When ScHf3N4 (R-3m) is calculated with anisotropic Eliashberg theory in r²SCAN, the r2SCAN superconducting critical temperature from the anisotropic Eliashberg equations is 8.9 K.
When Nb2Ge (Pnma) is calculated with anisotropic Eliashberg theory in r²SCAN, the r2SCAN superconducting critical temperature from the anisotropic Eliashberg equations is 0.0 K. In the lab, Nb2Ge (phase not stated) shows a superconducting temperature of 1.9 K.
When ZrNb2C3 (P-3m1) is calculated with anisotropic Eliashberg theory in r²SCAN, the r2SCAN superconducting critical temperature from the anisotropic Eliashberg equations is 8.4 K.
We ran anisotropic Eliashberg theory in r²SCAN on TiPt6Sn (I4/mmm) and found that its r2SCAN superconducting critical temperature from the anisotropic Eliashberg equations is 0.0 K.
We ran anisotropic Eliashberg theory in r²SCAN on Zr3Mo3GeC5 (R3m) and found that its r2SCAN superconducting critical temperature from the anisotropic Eliashberg equations is 23.9 K.
We ran anisotropic Eliashberg theory in r²SCAN on Y2NbRu2 (Fdd2) and found that its r2SCAN superconducting critical temperature from the anisotropic Eliashberg equations is 6.1 K.